Calculated properties

Ag10Si3S11 (space group P-1), interstitial Ag
functional: r²SCAN with HSE06 band edges
transition level above valence band (+1/0): 1.99 eV
transition level below conduction band (+1/0): 0.02 eV

hexagonal antiperovskite Ba3SbN, carbon incorporated on the antimony sublattice
functional: HSE06
transition level above valence band (+2/+1): 0.14 eV
transition level below conduction band (+2/+1): 1.30 eV
transition level above valence band (+1/0): 0.54 eV
transition level below conduction band (+1/0): 0.89 eV
transition level above valence band (0/-1): 0.97 eV
transition level below conduction band (0/-1): 0.46 eV

baddeleyite-type HfO2, silicon incorporated on the hafnium sublattice complexed with calcium incorporated on the hafnium sublattice
functional: HSE06
remark: some electrons of Ca_Hf–Si_Hf(-3) may be the host's own; some electrons of Ca_Hf–Si_Hf(-4) may be the host's own; Ca_Hf–Si_Hf(-4) may not be converged
transition level above valence band (-3/-4): 5.55 eV
transition level below conduction band (-3/-4): 0.14 eV

CsTmZnSe3 (space group Cmcm), selenium vacancy, Wyck. 8f, x/a = 0, y/b = 0.38, z/c = 0.56
functional: DD-RSH-CAM
remark: further charges may be stable; 4f levels left out
transition level above valence band (+2/+1): 1.65 eV
transition level below conduction band (+2/+1): 2.01 eV
transition level above valence band (+1/0): 1.82 eV
transition level below conduction band (+1/0): 1.84 eV

InGaZnO4 (space group P2/m), oxygen vacancy complexed with aluminum incorporated on the gallium sublattice, ordered alloy structure
functional: PBE0
transition level above valence band (+2/0): 2.93 eV

molybdenite (MoS2) (space group P6_3/mmc), palladium incorporated on the molybdenum sublattice
functional: r²SCAN+rVV10 with HSE06 band edges
transition level above valence band (+1/0): 0.11 eV
transition level below conduction band (+1/0): 1.36 eV
transition level above valence band (0/-1): 0.68 eV
transition level below conduction band (0/-1): 0.80 eV
transition level above valence band (-1/-2): 1.31 eV
transition level below conduction band (-1/-2): 0.16 eV

ordered In0.875Al0.125As (space group F-43m), indium vacancy, position 4a, x/a = 0, y/b = 0, z/c = 0
functional: r²SCAN+rVV10 with HSE06 band edges
remark: further charges may be stable
transition level above valence band (+1/-2): 0.60 eV
transition level below conduction band (+1/-2): 0.09 eV
transition level above valence band (-2/-3): 0.61 eV
transition level below conduction band (-2/-3): 0.08 eV

4H-SiC, silicon vacancy complexed with titanium incorporated on the silicon sublattice
functional: HSE06
remark: Ti_Si–v_Si(-4) may not be converged; Ti_Si–v_Si can rearrange into a lower defect
transition level above valence band (-3/-4): 3.03 eV
transition level below conduction band (-3/-4): 0.11 eV